{"compound": "CsCl-type UAs", "method": "LDA", "net spin moment [μB per atom]": 1.17}
{"compound": "CoIn₂", "space_group": "Fm3̄m", "system": "with the lattice vectors of PdIn₂", "method": "LDA", "net spin moment [μB per atom]": 0.00}
{"compound": "Ni₇Pd₂", "space_group": "P3̄1m", "method": "PBEsol", "net spin moment [μB per atom]": 0.60}
{"compound": "Gd₂Rh₃Al", "space_group": "R3̄m", "system": "at a pressure of 2.5 GPa", "method": "rVV10+U", "net spin moment [μB per atom]": 2.38}
{"compound": "TaVS₂Se₂", "space_group": "R3m", "method": "optB88-vdW", "net spin moment [μB per atom]": 0.14}
{"compound": "TbPtAs", "space_group": "F-43m", "method": "mBEEF", "net spin moment [μB per atom]": 2.00}
{"compound": "GdCoPbSi₂", "space_group": "Ama2", "method": "HISS", "net spin moment [μB per atom]": 1.40}
{"compound": "Fe₃Ni", "space_group": "Immm", "method": "PBEsol", "net spin moment [μB per atom]": 2.06}
{"compound": "Ho2CN2O2", "space_group": "P-3m1", "method": "TASK", "net spin moment [μB per atom]": 1.14}
{"compound": "Fe6GaSi", "space_group": "R-3m", "method": "LDA", "net spin moment [μB per atom]": 1.39}
{"compound": "Mn₄N", "space_group": "Pm3̄m", "system": "under biaxial strain of -1.5% in the (110) plane", "method": "PBEsol", "remark": "doubtful", "net spin moment [μB per atom]": 0.32, "experiment": "unstrained Mn4N (Pm-3m): saturation moment per atom = 0.234 μB (4.2 K, ferromagnetic component, neutron diffraction)"}
{"compound": "Cs2KTbCl6", "space_group": "Fm-3m", "method": "r2SCAN", "net spin moment [μB per atom]": 0.60}
{"compound": "WV₂S₂Se₄", "space_group": "P3m1", "system": "ferromagnetic order", "method": "SCAN+rVV10", "net spin moment [μB per atom]": 0.22}
{"compound": "MnFe4Pt3", "space_group": "Pmm2", "method": "HSE06", "remark": "not the ground state; doubtful: the cell isn't fully relaxed", "net spin moment [μB per atom]": 2.31}
{"compound": "BiCrCl₆", "space_group": "C2", "system": "uud spin arrangement", "method": "HSE06", "net spin moment [μB per atom]": 0.12}
{"compound": "MoNbSeTe3", "space_group": "P3m1", "method": "optB86b-vdW", "net spin moment [μB per atom]": 0.06}
{"compound": "UGeSe", "space_group": "I4/mmm", "system": "under uniaxial strain of +0.5% in the [001] direction", "method": "PBEsol+SOC", "remark": "doubtful", "net spin moment [μB per atom]": 0.43}
{"compound": "HfMnRhCo", "space_group": "F4̄3m", "method": "LDA", "net spin moment [μB per atom]": 1.20}
{"compound": "TaTi₅C₄", "space_group": "P3m1", "method": "vdW-DF-C09", "net spin moment [μB per atom]": 0.05}
{"compound": "CrCo2PtN", "space_group": "P4/mmm", "method": "HSE06", "net spin moment [μB per atom]": 1.29}
{"compound": "FeB", "space_group": "Pnma", "system": "up-up-down-down magnetic structure", "method": "LDA", "net spin moment [μB per atom]": 0.00, "experiment": "FeB (Pnma): saturation moment per atom = 0.56 μB (extrapolated to 0 K)"}
{"compound": "MgLa₂CoO₆", "space_group": "R3̄", "system": "under uniaxial strain of +1.6% in the [0001] direction", "method": "SOGGA11", "net spin moment [μB per atom]": 0.10}
{"compound": "MnAu₄Mg₃", "space_group": "I4/mmm", "method": "LDA", "net spin moment [μB per atom]": 0.50}
{"compound": "FeB-type MnB", "system": "parallel spins", "method": "LDA", "net spin moment [μB per atom]": 0.83, "experiment": "MnB (Pnma): saturation moment per atom = 0.96 μB (extrapolated to 0 K)"}
{"compound": "Cu2FeSiS4", "space_group": "Pmn21", "system": "spins up-up-down-down", "method": "WC", "net spin moment [μB per atom]": 0.00}
{"compound": "Cu₇Fe", "space_group": "I4/mmm", "method": "PBEsol", "net spin moment [μB per atom]": 0.00}
{"compound": "MoRh₃Co₂", "space_group": "P6̄m2", "method": "LAK", "net spin moment [μB per atom]": 0.82}
{"compound": "Rh4Ni", "space_group": "R-3m", "method": "rMS-RPBEl", "net spin moment [μB per atom]": 0.18}
{"compound": "ScHf₂Fe₉", "space_group": "R3̄m", "system": "under uniaxial strain of -1.5% in the [0001] direction", "method": "vdW-DF2", "net spin moment [μB per atom]": 0.92}
{"compound": "CoZr₄N₅", "space_group": "I4/m", "method": "optB88-vdW", "remark": "not the ground state", "net spin moment [μB per atom]": 0.24}
{"compound": "RbCrVCl₆", "space_group": "P3̄1c", "system": "+1.5% biaxial strain parallel to (0001), zero out-of-plane strain", "method": "r2SCANh", "net spin moment [μB per atom]": 0.67}
{"compound": "MnFe2SiGe", "space_group": "Pm", "method": "HSEsol", "net spin moment [μB per atom]": 1.72}